Simulation summary

crystal & symmetry & system & method & remark & result \\
\hline
SrLaZn10 & Pmmm, no. 47 & - & r2SCAN & - & atomic volume 18.0 Å3/atom \\
In6Se3S2 & R-3m, no. 166 & - & r²SCAN+rVV10 & - & atomic volume 25.1 Å3/atom \\
ScInO3 & R-3 & - & G0W0@r²SCAN (with r²SCAN's spin-orbit coupling added) & - & computed Eg^dir (G0W0+SOC) 5.52 eV; computed Eg,dir − Eg (G0W0+SOC) 0.20 eV \\
HfSn & P213 & - & PBEsol & - & magnetic moment 0.00 μB per atom \\
ZrCo4B4 & P4_2/n, no. 86 & - & r2SCAN & - & D_calc 7.41 g cm⁻³; energy above the lowest-energy combination of other phases 31 meV atom⁻¹; cohesive energy of the solid 5.94 eV atom⁻¹; density of states at the Fermi energy 0.22 per eV per atom \\
CoIn8 & P-62m, no. 189 & - & r2SCAN & - & E_form 0.04 eV atom⁻¹ \\
CeGeSi & I4_1md, no. 109 & - & r2SCAN & - & shear modulus μ 22 GPa; E-modulus 59 GPa \\
Be2Sn2As3P & C2, no. 5 & - & Boltzmann equation in r²SCAN+rVV10 & - & relative coherence contribution to the lattice thermal conductivity at 300 K (BTE, r2SCAN) 0.12 %; highest-to-lowest directional ratio of lattice thermal conductivity κl at 300 K obtained by solving the BTE with r2SCAN force constants 1.06; 300 K lattice thermal conductivity (LTC) in the lowest-κ direction from r2SCAN Boltzmann transport calculations 24.06 W m-1 K-1; average relative linewidth ⟨Γ/ω⟩ at 300 K from the r2SCAN phonon Boltzmann equation 0.40 %; isotropically averaged lattice contribution to the thermal conductivity at 300 K (vdW-corrected r2SCAN) 25.0 W m-1 K-1 \\
Sr2Au5Zn5 & Cmmm & (011) surface & r2SCAN & - & surface energy γ 0.89 J/m^2 \\
double perovskite Sr2GdRuO6 & - & - & r2SCAN & - & D_calc 6.32 g cm⁻³; energy above the lowest-energy combination of other phases -15 meV atom⁻¹; cohesive energy of the solid 5.78 eV atom⁻¹ \\
Ti2SiN & P6_3/mmc, no. 194 & (10-12) facet & r2SCAN & - & surface energy γ 2.14 J/m^2 \\
Nb4CN3 & Pm-3m, no. 221 & - & r2SCAN & - & shear modulus μ 160 GPa; E-modulus 411 GPa \\
orthorhombic perovskite LaInO3 & - & - & r²SCAN+rVV10 with independent particles and HSE06's gap, where absorption reaches 1 per μm & 0.45 eV above the gap & E(α = 1 μm⁻¹) 4.84 eV \\
Cd2Sb2O7 & Fd-3m & - & r2SCAN & - & atomic volume 12.4 Å3/atom \\
perovskite HoGaO3 & - & - & HSE06 & 4f levels left out & computed smallest valence-to-conduction band separation at the same k-point 5.81 eV \\
Mo2Be & I4/mcm & (211) surface & r2SCAN & - & electron work function 4.57 eV \\